- Au_Cu substitutional defect at the Σ5(310)[001] STGB in fcc Cu, one Au atom per 0.20 nm² of boundary, pulled along its normal at 0 K with the lateral lattice held, 40-site bicrystal 3.6 Å across at its narrowest with boundaries 12 Å apart, strain counted from the clean bicrystal's length: DFT (r2SCAN) (remark: not fully relaxed) max. cavity radius r_max (to nearest nucleus, ε = 21%) 2.6 Å, largest in-plane relative displacement of adjacent atoms at 21% strain 0.6 Å